Computed values

ordered Mg$_{0.8}$Zn$_{0.2}$S$_{0.2}$Se$_{0.8}$ in #1, uniaxial strain ε = -1% along [001] by hybrid DFT (HSE06) => distance from sulfur to the furthest atom in its first coordination sphere 2.463 angstrom, average transverse strain 0.331 %
C$_{10}$H$_4$Br$_2$N$_4$S$_4$ in #14, P = 3 GPa by r²SCAN+D3(BJ) => distance from sulfur to the furthest atom in its first coordination sphere 1.724 angstrom, volumetric change -13.66 %
Pb3 S4 Sn1 in #65 by DFT (r2SCAN) => distance from sulfur to the furthest atom in its first coordination sphere 3.002 angstrom
Pt4 S10 Sn1 in #12, P = 1.5 GPa by r²SCAN+D3(BJ) => distance from sulfur to the furthest atom in its first coordination sphere 2.545 angstrom, volumetric change -4.648 %
Ge2 S3 Sn4 Te3 in #10, P = 4.5 GPa by DFT (r2SCAN) => distance from sulfur to the furthest atom in its first coordination sphere 3.107 angstrom, volumetric change -8.231 %
Ta5S8 in C2/m, at 1.5 GPa by r²SCAN+D3(BJ) => distance from sulfur to the furthest atom in its first coordination sphere 2.526 angstrom, volumetric change -1.887 %
As1 S2 Sb2 in #12, (001) in-plane biaxial strain of +0.75% by HSE06+D3 => distance from sulfur to the furthest atom in its first coordination sphere 2.699 angstrom, lattice strain Δd/d$_0$ of the (001) planes -0.489 %
S1 Sc4 Zr1 in #15, P = 0.5 GPa by DFT (r2SCAN) => distance from sulfur to the furthest atom in its first coordination sphere 2.541 angstrom, volumetric change -0.717 %
Cd1 Pb1 S6 Sn4 in #10, P = 2 GPa by DFT (r2SCAN) => distance from sulfur to the furthest atom in its first coordination sphere 3.005 angstrom, volumetric change -3.261 %
ordered Ag$_2$FeSnSe$_{3.5}$S$_{0.5}$ in #6, P = 4 GPa by DFT (r2SCAN) => distance from sulfur to the furthest atom in its first coordination sphere 2.470 angstrom, volumetric change -6.654 %
C$_7$H$_7$NO$_2$S$_4$ in #14, P = 1 GPa by HSE06+D3 => distance from sulfur to the furthest atom in its first coordination sphere 1.747 angstrom, volumetric change -5.807 %
C$_{10}$H$_6$S$_2$ in #2, P = 0.5 GPa by HSE06+D3 => distance from sulfur to the furthest atom in its first coordination sphere 1.727 angstrom, volumetric change -4.307 %